NaSb(SO4)2 (space group C2/m, #12)
functional: r2SCAN
volume per atom: 13.9 Å³/atom

EuInF6 (europium indium fluoride) (space group Fm-3m, #225)
functional: r2SCAN
minimum indium–fluorine bond distance d_min: 2.07 angstrom
minimum europium–fluorine bond distance d_min: 2.23 angstrom

GaCrWO6 (gallium chromium tungsten oxide) (space group P42nm, #102)
functional: r²SCAN+U
ab-plane hole mass: 5.3 m_0
hole effective mass along c: 17 m_0

CaPtAs (calcium platinum arsenide) (space group I41md, #109)
functional: r2SCAN
spectral extent of optical hyperbolicity: 0.00 eV
avg. Im ε_inter for λ from 800 to 2500 nm: 24

K2PuBr6 (space group C2/m)
functional: r²SCAN+U
abs(m_spin) on Pu (SOC): 3.83 μB

La3SnGe (space group Fmmm)
functional: r2SCAN
ħω_p: 1.44 eV
RMS Fermi velocity: 3.18 ×10⁵ m/s
ρ0λ product: 80.3 ×10⁻¹⁶ Ω m²
plasma frequency along the direction where it is lowest: 0.91 eV
largest principal value of ωp: 2.14 eV
ρλ product along the best axis: 39.6 ×10⁻¹⁶ Ω m²

La-Au-Ga compound LaAu2Ga2 (space group I4/mmm, #139)
functional: r2SCAN
ħω_p: 5.26 eV
RMS Fermi velocity: 7.27 ×10⁵ m/s
ρ0λ product: 13.8 ×10⁻¹⁶ Ω m²
plasma frequency along the direction where it is lowest: 3.90 eV
largest principal value of ωp: 5.82 eV
ρλ product along the best axis: 11.3 ×10⁻¹⁶ Ω m²

ScNbB4 (space group Immm)
functional: r2SCAN
volume per atom: 9.5 Å³/atom

Ba2CuAu (space group Pmc21)
functional: r2SCAN
Fermi-level density of states: 0.62 per eV per atom

PdPaBr6 (space group C2/m)
functional: r²SCAN+rVV10
Bader volume averaged over Pd sites: 19.7 Å3
Bader volume averaged over Pa sites: 18.9 Å3
Bader volume averaged over Br sites: 34.9 Å3

YMnCoP2 (space group I-4m2)
functional: r2SCAN
cobalt electric field gradient (Vzz): -1.26 ×10²¹ V/m²
cobalt electric field gradient (EFG) asymmetry parameter: 0.00
absolute value of the nuclear quadrupole coupling constant of cobalt: 12.8 MHz
highest-frequency Co NQR line: 2.75 MHz
phosphorus electric field gradient (Vzz): 5.18 ×10²¹ V/m²
phosphorus electric field gradient (EFG) asymmetry parameter: 0.53

Mg2Pd8Bi (space group Immm)
functional: r2SCAN
CIELAB lightness L*: 81
color coordinate a*: 1
CIE 1976 b* coordinate: 4
C*: 4

MnCrTiO6 (manganese chromium titanium oxide) (space group P42nm, #102)
functional: r²SCAN+U
effective density of states at the valence band edge at 300 K: 1.7e+20 cm⁻³
E(VB) − E(VB−1) in the spin channel of the valence-band maximum: 0.00 eV
magnitude of the VBM offset between spin channels: 0.29 eV

Cs2CdPH (space group P21/m, #11)
functional: r²SCAN+rVV10 shifted to the HSE06 gap
index of refraction along c at a wavelength of 589 nm: 2.39
index of refraction for 589 nm light polarized perpendicular to the bc-plane: 2.50
real part of the refractive index for E ∥ b at 589 nm: 3.08

cesium hexachlorotungstate(V) (space group C2/c, #15)
functional: r²SCAN+U+rVV10
total magnetic moment per atom: 0.00 μ_B/atom

C7H4OCl2 (space group P21, #4)
functional: r²SCAN+rVV10
occupation n_3p per Cl atom: 5.0
DOS-weighted average of E − E_VBM over occupied Cl 3p states: -3.03 eV